Calculated properties

formula  symmetry  functional  magnetic moment [μB per atom]
monoclinic ordered Li₄GeTe₀.₅Se₃.₅  P2₁/m  r2SCAN+rVV10  0.00